DFT results

Formula, Symmetry, Case, Theory, Substitution energy E_sub [eV]
tantalum tungsten selenide TaWSe₄, P-6m2, "indium on the tungsten site, 1 out of 4", PBE+D3(BJ), 3.7
indium aluminum phosphide In₃AlP₄, R3m, "zinc on the aluminum site, 1 out of 4", PET-OMat-S (machine-learned potential), 1.0